Computed values

With rev-vdW-DF2, we obtain for As4O2Se3S (Cm) a volume of 20.4 Å3/atom.

Calculations on the point defect Rh(Co) (site 1 of 2) in Cu9Co4Ru (P-6m2) (Rh doping level: 25%) with r²SCAN yield a near-Fermi-level density of states (DOS, window half-width ≈ 0.4 eV) of 0.627 states/eV per atom, a spin polarisation near the Fermi level of -29.67 %, a net spin magnetization integrated over the cell of 6.452 μB and a maximum local spin moment of 1.903 μB.

Calculations on the point defect Cs(i)^× in TiCsTe2 (C2/c) (32 atoms per supercell) with HSE06 yield a net spin magnetization integrated over the cell of 9 μB and a maximum local spin moment of 1.224 μB.

Calculations on a neutral Pd-on-Zr antisite (5-fold site) in HfZr2Pd4As4 (P1) (33-atom cell, from the pure elements) with r²SCAN yield an energy of formation of 2.86 eV.

Calculations on the CsAsH(010) surface (C2/m) (14.1 Å thick layer) with HSEsol yield a calculated E_gap of 0.75 eV.

With PET-OMat-S (machine-learned potential), we obtain for NaSnBr3 (Cmc21) (remark: doubtful: it includes the strain energy of another functional's geometry) an enthalpy of formation of -1.21 eV atom⁻¹.

With HLE16, we obtain for a neutral Na vacancy (site 1 of 3) in Na2SO3 (P-3) (36-atom cell) a calculated largest energy gap near the Fermi level of 5.900 eV and a calculated energy gap between occupied and unoccupied states of 0.000 eV.

With r²SCAN, we obtain for the Ga2NiRhLa(100) surface (P4/nmm) (8.5 Å thick layer) a mean nearest-neighbor separation of 2.532 Å, a z_max − z_min of the slab's atomic positions of 6.767 Å and a shortest nearest-neighbor distance of 2.364 Å.

With evGW0@r2SCAN, we obtain for ScAl3As4S16 (I-4) a calculated E_gap of 3.46 eV.

Calculations on a sheet of FeGeOSe (Pca21) (1L nanosheet) with BEEF-vdW (remark: not the ground state) yield an enthalpy of formation of -0.54 eV atom⁻¹.

Calculations on the (001) surface of SrMg2Ag (Cmcm) (8.4 Å film) with PET-OMAD-S (machine-learned potential) yield a surface energy γ of 0.73 J/m².

With GGA-PBEsol, we obtain for a sheet of As2Se3 a CBM depth below vacuum of 4.44 eV.

Calculations on the point defect V(Si)^× in Ag2SiTe3 (P21/c) (pure-element reservoirs, 24-atom supercell) with GGA-PBEsol yield an energy of formation of 1.36 eV.

Calculations on the Ga2BaGe2(10-11) surface (P-3m1) (6.7 Å thick layer) with GGA-PBEsol yield a surface energy γ of 0.44 J/m².

With HSE06, we obtain for ordered Sn2HgSe1.5Te1.5 (Pm) a volume of 31.1 Å3/atom.

Calculations on a neutral Ca vacancy in CaMo2O4 (Cmcm) (42-atom cell) with GGA-PBEsol yield a near-Fermi-level density of states (DOS, window half-width ≈ 0.4 eV) of 0.286 states/eV per atom.

Calculations on ordered BeSn0.5Si0.5SbAs (P1) with PET-MAD-S 1.6 (machine-learned potential) yield an arithmetic mean of the Voigt and Reuss shear moduli of 41.24 GPa, an aggregate Young's modulus Y (VRH) of 101.4 GPa, a maximum zone-centre vibrational frequency of the computational cell of 532.8 1/cm, a mixing energy relative to Be2SnSiAs4 and Be2SnSiSb4 in the I-4 structure of 20.38 meV per atom, a Poisson's ratio (Voigt–Reuss–Hill average) of 0.229 and a longitudinal wave speed c_L in a polycrystal of 4.852 km/s.

Calculations on Pd6CuAs (I4/mmm) with PET-MAD-S 1.6 (machine-learned potential) yield a bulk modulus of 161 GPa.

With r2SCAN+rVV10, we obtain for the point defect Ti(Nb) (site 2 of 5) in CrNb5CN5 (Pm) (on 1 of 10 sublattice sites) (remark: not the ground state) an energy of substitution of -1.34 eV.

With AM05, we obtain for Ni2Pt4Fe3 (C2/m) a near-Fermi-level density of states (DOS, window half-width ≈ 0.2 eV) of 0.877 states/eV per atom, a spin polarisation near the Fermi level of -46.08 % and a maximum local spin moment of 3.026 μB.

Calculations on the point defect H(i)^× in Cu5La (F-43m) (24-atom simulation cell, La-rich chemical potentials) with r2SCAN+SOC (remark: doubtful: it includes the strain energy of another functional's geometry) yield an energy of formation of -0.09 eV.

Calculations on the point defect In(Nb)^× in InNb2 (I4/mmm) (27-atom simulation cell, Nb-rich chemical potentials) with GGA-PBEsol yield an energy of formation of 0.44 eV.

Calculations on the point defect Pd(Pt) in Ga2CuPtY (P4/nmm) (on 1 of 6 sublattice sites) with GGA-PBEsol (remark: doubtful: it relaxed to a cell whose proportions differ from the given one's by over 8%) yield a near-Fermi-level density of states (DOS, window half-width ≈ 0.4 eV) of 0.494 states/eV per atom.

With GGA-PBEsol, we obtain for the (110) surface of Hg2SeTe (I-42d) (6.7 Å film) a CBM depth below vacuum of 4.36 eV.